First-principles data

| crystal | symmetry | case | theory | remark | result |
|---|---|---|---|---|---|
| Al4Ru5W (1 0 1) | P4/mmm, tetragonal | 11.7 Å thick layer | DFT (PBEsol) | - | electronic DOS in a window of about ±0.2 eV centered on the Fermi energy 0.697 states/eV per atom |
| Sc2ZnGa | Fm-3m | (110) surface, 11.7 Å film | N12 | - | electronic DOS in a window of about ±0.2 eV centered on the Fermi energy 0.996 states/eV per atom |
| AlCaMgZn2 (1 0 0) | I-4m2, tetragonal | 10.5 Å thick layer | DFT (PBEsol) | - | electronic DOS in a window of about ±0.2 eV centered on the Fermi energy 0.571 states/eV per atom |
| InSSc2 (11-20) | R3m, rhombohedral | 5.3 Å thick layer | rev-vdW-DF2 | - | electronic DOS in a window of about ±0.2 eV centered on the Fermi energy 0.879 states/eV per atom |
| AlBaCu2 | - | (10-10) film, thickness: approx. 7 Å, indexing: ordered cell | DFT (r2SCAN) | - | electronic DOS in a window of about ±0.2 eV centered on the Fermi energy 0.487 states/eV per atom |
| HfNb2Si2Zr | I4mm, tetragonal | - | vdW-DF3-opt1 | - | electronic DOS in a window of about ±0.2 eV centered on the Fermi energy 0.475 states/eV per atom |
| CrTa3 | - | (110) film, thickness of about 9 Å, with substitution of the outermost Cr by Mo | DFT (PBEsol) | - | electronic DOS in a window of about ±0.2 eV centered on the Fermi energy 0.953 states/eV per atom |
| NiRu4 (0 0 1) | Immm, orthorhombic | 13.1 Å thick layer | DFT (PBEsol) | - | electronic DOS in a window of about ±0.2 eV centered on the Fermi energy 1.119 states/eV per atom |
| Mo2NbW (1 1 0) | F-43m, cubic | 9.0 Å thick layer | DFT (r2SCAN) | doubtful | electronic DOS in a window of about ±0.2 eV centered on the Fermi energy 0.686 states/eV per atom |
| Cu3Au-type Ir3Ta | - | - | r²SCAN+SOC | - | electronic DOS in a window of about ±0.2 eV centered on the Fermi energy 0.329 states/eV per atom; average v_F 6.100 10⁵ m/s |
| LaP2Rh2 (1 0 0) | I4/mmm, tetragonal | 8.3 Å thick layer | DFT (r2SCAN) | - | electronic DOS in a window of about ±0.2 eV centered on the Fermi energy 0.551 states/eV per atom |
| Ca2GeRhSn (0 1 0) | C2/m, monoclinic | 6.6 Å thick layer | DFT (PBEsol) | - | electronic DOS in a window of about ±0.2 eV centered on the Fermi energy 0.622 states/eV per atom |
| RuTaTi4 | C2/m, monoclinic | - | hybrid DFT (HSE06) | - | electronic DOS in a window of about ±0.2 eV centered on the Fermi energy 0.728 states/eV per atom |
| Ag6La5Sr (1 0 0) | Cmmm, orthorhombic | 8.0 Å thick layer | DFT (PBEsol) | - | electronic DOS in a window of about ±0.2 eV centered on the Fermi energy 1.042 states/eV per atom |
| RhAl3 | P63/mmc | (0001) surface, 3.9 Å film | rev-vdW-DF2 | - | electronic DOS in a window of about ±0.2 eV centered on the Fermi energy 1.534 states/eV per atom |
| La3Pd | Pnma | (100) surface, 7.2 Å film | r²SCAN+SOC | - | electronic DOS in a window of about ±0.2 eV centered on the Fermi energy 1.227 states/eV per atom |
| In2Se6Ta3 (10-11) | R32, rhombohedral | 10.1 Å thick layer | DFT (PBEsol) | - | electronic DOS in a window of about ±0.2 eV centered on the Fermi energy 0.401 states/eV per atom |
| ZrAgZn2 | Fm-3m | - | DFT (PBEsol) | - | electronic DOS in a window of about ±0.2 eV centered on the Fermi energy 0.453 states/eV per atom; average v_F 5.058 10⁵ m/s; G_VRH 45.60 GPa; Young's modulus E in the Hill approximation 121.4 GPa; stiffness matrix element C11 158.6 GPa; stiffness matrix element C12 100.5 GPa |
| BiFeSc4 (0 1 0) | C2/c, monoclinic | 12.4 Å thick layer | DFT (PBEsol) | - | electronic DOS in a window of about ±0.2 eV centered on the Fermi energy 1.106 states/eV per atom |
| ZrTaC2 | P4/nmm | (001) surface, 9.1 Å film | r²SCAN+SOC | - | electronic DOS in a window of about ±0.2 eV centered on the Fermi energy 0.264 states/eV per atom |
| Hf4FeSi | P4/mcc | (101) surface, 4.1 Å film | DFT (r2SCAN) | - | electronic DOS in a window of about ±0.2 eV centered on the Fermi energy 0.952 states/eV per atom |
| Co4RuZr5 (1 1 0) | P4/mmm, tetragonal | 4.5 Å thick layer | r²SCAN+rVV10 | - | electronic DOS in a window of about ±0.2 eV centered on the Fermi energy 0.855 states/eV per atom; largest single-site spin moment (m_max) 1.058 Bohr magnetons |
| Cu3Ni (1 1 0) | P4/mmm, tetragonal | 7.1 Å thick layer | r²SCAN+rVV10 | - | electronic DOS in a window of about ±0.2 eV centered on the Fermi energy 0.574 states/eV per atom |
| AuRhZr | I4mm, tetragonal | - | MGGAC | - | electronic DOS in a window of about ±0.2 eV centered on the Fermi energy 0.596 states/eV per atom; average v_F 3.007 10⁵ m/s |